First-principles data

When GaAl2NP2 [Imm2] (at 4.5 GPa) is calculated with DFT (r2SCAN), the longest center-to-vertex distance in the Al coordination polyhedron is 1.867 angstrom and the ΔV/V_0 is -3.706 %.
When orthorhombic Al3CuNi2 [Cmmm] (under 10 GPa pressure) is calculated with DFT (r2SCAN), the longest center-to-vertex distance in the Al coordination polyhedron is 2.861 angstrom and the ΔV/V_0 is -5.288 %.